We ran r2SCAN meta-GGA on La5MgGa4 (P4/mmm) and found that its λ_dip (reflectance) is 630 nm and its R at the reflectance dip is 59 %.

We ran r2SCAN+rVV10 on Y₅GeBi₄ (I4/m, No. 87) and found that its λ_dip (reflectance) is 520 nm and its R at the reflectance dip is 33 %.